{"compound": "SrLa2Au3Si3(10-13)", "space_group": "P-6m2, #187", "method": "DFT (PBE)", "surface energy [J/m^2]": 0.87}
{"compound": "PbZnF6(01-12)", "space_group": "R-3, #148", "method": "the study of adsorption in HSE06 (starting from r2SCAN's structures)", "HSE06 adsorption energy of CO [eV]": -0.26}
{"compound": "sulvanite Cu3NbTe4(110)", "space_group": "P-43m, #215", "method": "r2SCAN+rVV10", "ionization energy (IE) calculated with a semilocal XC functional [eV]": 4.64, "E_vac − E_CBM (semilocal DFT) [eV]": 3.56}
{"compound": "Rh6B6H", "space_group": "P-62m, #189", "system": "treated as non-magnetic", "method": "DFT (r2SCAN)", "V/N [Å^3/atom]": 9.5}
{"compound": "TiC on 2.5 nm HfO2 and 0.7 nm SiO2, oxygen plane with 3 N, contact plane with 4 Al", "method": "PBEsol interface line-up with HSE06 oxide band edges", "effective workfunction [eV]": 4.23}
{"compound": "Na2MnTeO6", "space_group": "R3, #146", "method": "r2SCAN+U", "heat of formation [eV atom⁻¹]": -1.76}
{"compound": "Pb2HgCdF8", "space_group": "P4/mmm", "method": "DFT (r2SCAN)", "V/N [Å^3/atom]": 15.3}
{"compound": "LiPaO3", "space_group": "Immm", "method": "hybrid DFT (HSE06)", "calculated smallest direct band-gap energy Eg,dir [eV]": 4.49}
{"compound": "Lu2MgSe4", "space_group": "R-3m", "method": "DFT (r2SCAN)", "density ρ [g cm⁻³]": 6.38, "signed distance to the hull of all other phases (positive above) [meV atom⁻¹]": 78, "cohesive energy (E_coh) [eV atom⁻¹]": 4.77}
{"compound": "RbPaO3", "space_group": "R-3m, #166", "method": "hybrid DFT (HSE06)", "calculated band gap Eg [eV]": 4.62}
{"compound": "8 µm thick 2H-Al2GaInN4 layer with a doping concentration of 2 × 10¹⁵ cm⁻³", "method": "DFT (PBEsol)", "energy relative to the phase-separated binaries [meV atom⁻¹]": 67.5}
{"compound": "La2OsRhGe2", "space_group": "P-4m2, #115", "method": "DFT (r2SCAN)", "net magnetization [Bohr magnetons per atom]": 0.00}